Computed values

Rh5PdGa4 [P4/mmm] by DFT-r2SCAN => reflectance at 450 nm 50 %, reflectance at 550 nm 53 %, reflectance at 633 nm 55 %, reflectance at 650 nm 56 %
SrAu2Al3 [C2/m] by DFT-r2SCAN => reflectance at 450 nm 46 %, reflectance at 550 nm 52 %, reflectance at 633 nm 62 %, reflectance at 650 nm 63 %
LaPdCu4 [P-6m2] by DFT-r2SCAN => reflectance at 450 nm 49 %, reflectance at 550 nm 51 %, reflectance at 633 nm 56 %, reflectance at 650 nm 56 %
CaLaZn3 [Cmcm] by DFT-r2SCAN => reflectance at 450 nm 59 %, reflectance at 550 nm 63 %, reflectance at 633 nm 68 %, reflectance at 650 nm 69 %
Pd2PtBi4 [R-3m] by DFT-r2SCAN => reflectance at 450 nm 60 %, reflectance at 550 nm 64 %, reflectance at 633 nm 70 %, reflectance at 650 nm 70 %
EuCd2P2 [P-3m1] by DFT-r2SCAN => reflectance at 450 nm 42 %, reflectance at 550 nm 35 %, reflectance at 633 nm 33 %, reflectance at 650 nm 33 %
Sc2ZrIr3 [P4/mmm] by DFT-r2SCAN => reflectance at 450 nm 39 %, reflectance at 550 nm 50 %, reflectance at 633 nm 59 %, reflectance at 650 nm 61 %
NaBa3Ru2O9 [P63/mmc] by DFT-r2SCAN => reflectance at 450 nm 24 %, reflectance at 550 nm 22 %, reflectance at 633 nm 16 %, reflectance at 650 nm 16 %
Cu3Ag [P21/m] by DFT-r2SCAN => reflectance at 450 nm 59 %, reflectance at 550 nm 69 %, reflectance at 633 nm 74 %, reflectance at 650 nm 77 %
Mo2CrGe [P42/mmc] by DFT-r2SCAN => reflectance at 450 nm 54 %, reflectance at 550 nm 59 %, reflectance at 633 nm 61 %, reflectance at 650 nm 60 %
Nd2Tl [P63/mmc] by DFT-r2SCAN => reflectance at 450 nm 43 %, reflectance at 550 nm 50 %, reflectance at 633 nm 49 %, reflectance at 650 nm 49 %
YbPd [Pm-3m] by DFT-r2SCAN => reflectance at 450 nm 47 %, reflectance at 550 nm 65 %, reflectance at 633 nm 72 %, reflectance at 650 nm 72 %
SrZn2GaSi [I4mm] by DFT-r2SCAN => reflectance at 450 nm 52 %, reflectance at 550 nm 48 %, reflectance at 633 nm 48 %, reflectance at 650 nm 47 %
BaLa2MgRu [P4/mmm] by DFT-r2SCAN => reflectance at 450 nm 48 %, reflectance at 550 nm 54 %, reflectance at 633 nm 56 %, reflectance at 650 nm 58 %
FeCoIrAl [F-43m] by DFT-r2SCAN => reflectance at 450 nm 57 %, reflectance at 550 nm 61 %, reflectance at 633 nm 52 %, reflectance at 650 nm 51 %
Ba2Sr5Bi3P2 [I4/mmm] by r2SCAN+rVV10 => reflectance at 450 nm 37 %, reflectance at 550 nm 35 %, reflectance at 633 nm 30 %, reflectance at 650 nm 29 %